First-principles data

* Ba3O (R-3, rhombohedral): DFT-r2SCAN calculated VBM–CBM gap 0.00 eV
* AgCuGa2O4 (P-6m2, hexagonal), (10-10) slab: DFT-r2SCAN surface energy γ 0.88 J m⁻²